DFT results

Crystal  System  Functional  Remark  Result
gas-phase reaction AlH3(NEtMe2) → AlH2(NEtMe2) + H  -  ωB97M-V//PBE0-D3(BJ)  not checked against measurements  enthalpy of bond dissociation at 298 K 380.0 kJ/mol; Gibbs free energy of reaction at 298 K and 1 bar 345 kJ/mol; Gibbs free energy of reaction at 500 K and 1 bar 321 kJ/mol; Gibbs free energy of reaction at 700 K and 1 bar 295 kJ/mol
aqueous cleavage of the Ge-Ge bond of Ge(GeH3)(OH)2-GeH3 (a cluster model of germanium) by acid hydrolysis with H3O⁺  3 further explicit waters, etchant at 1 mol/L, direct path with no adduct  ωB97M-V/SMD//B3LYP-D4  this method missed its lab check; probably too high, as the hydronium must stay beside the bond  Gibbs free energy of the reactant complex relative to the separated reactants at 25 °C 14.5 kJ/mol; Gibbs energy of the transition state relative to the separated reactants (Ge-O forms, Ge-Ge breaks and H transfer, 25 °C) 174.8 kJ/mol; free energy of the product complex with respect to the isolated reactants at 25 °C 18.4 kJ/mol